Simulation summary

PBE+D3 predicts that Sn3ZnO4 (space group Amm2) has an average volume per atom of 18 A^3/atom.

PBE+D3(BJ) gives a (112̄0) slab of intermetallic AuCu₂ (space group P3̄m1, trigonal) (6.8 Å thick film) a mean density of states in a window of roughly ±0.2 eV centred on EF of 0.277 states/eV per atom.

rev-vdW-DF2 gives a neutral vacancy on the iodine sublattice in BiSeI (bismuth selenoiodide) (space group Pnma, orthorhombic) (24-atom cell, μi = μi(pure element)) (remark: doubtful: it includes the strain energy of another functional's geometry) a ΔEf of 2.3 eV.

HSE06@PBE gives the (010) surface of Mg2Be4P3N (space group Cm) (7.0 Å film) an ionization potential of 5.2 eV.

DFT (PBEsol) gives a (100) slab of orthorhombic nickel germanide (space group Pnma, orthorhombic) (8.0 Å thick film) a WF of 4.7 eV.

DFT (PBEsol) gives Fe₂W Laves phase (remark: doubtful) a lattice parameter a of 4.618 Å and a lattice parameter c of 7.648 Å. When it is measured, a = 4.73, c = 7.7 Å (MgZn2 type (C14)).

PBE0@PBE predicts that a (010) slab of Cd₂HgSTe₂ (space group Imm2, orthorhombic) (8.9 Å thick film) has an ionization potential of 6.0 eV.

r²SCAN+rVV10 gives a (100) slab of TiCoNiSi₆ (titanium cobalt nickel silicide) (space group I4mm, tetragonal) (7.3 Å thick film) a mean density of states in a window of roughly ±0.2 eV centred on EF of 0.362 states/eV per atom.

DFT (PBE) gives intermetallic Fe₂CoPd (space group P4/mmm, tetragonal) a magnetic moment of 1.9 μB per atom.

DFT (PBE) predicts that a (112̄0) slab of TiTaC₂ (titanium tantalum carbide) (space group R3̄m, rhombohedral) (7.8 Å thick film) has a surface energy γ of 3.5 J m-2.

HSE06@PBE predicts that a (0001) slab of phenacite-type germanium nitride (4.6 Å thick film) has a calculated lowest direct bandgap of 1.611 eV.

DFT (PBEsol) predicts that carbon at the phosphorus position (next to 6 Mn and 3 Ni) in MnNiP (manganese nickel phosphide) (space group P6̄2m, hexagonal) (1 out of 9) has a substitution energy E_sub of 2.9 eV.

DFT (PBEsol) predicts that the (100) surface of Ga2AlAsSb2 (space group Imm2) (4.3 Å film) has an ionization potential of 4.9 eV.

DFT (PBE) predicts that a neutral vacancy on the silicon sublattice in β-silicon nitride (space group P6₃/m, hexagonal) (supercell of 42 atoms) (remark: doubtful: the moment doesn't fit the electron count, so bands are partly filled on this k-mesh) has a net spin magnetization integrated over the cell of 3.846 Bohr magnetons and a largest on-site spin moment of 0.697 Bohr magnetons.

MACE-MPA-0 (machine-learned potential) gives a (001) slab of pseudobrookite ferric titanate (15.2 Å thick film) (remark: not the ground state) a surface energy γ of 0.9 J m-2.

DFT (r2SCAN) gives tellurium at the antimony position (next to 4 In) in In₂AlSb₃ (indium aluminum antimonide) (space group I4̄m2, tetragonal) (1 out of 15) a lattice parameter a of 4.558 Å, a lattice parameter c of 19.46 Å, an average distance from the dopant site to its 4 nearest neighbors of 2.937 Å and a ΔV_atom/V_atom of 1.642 %.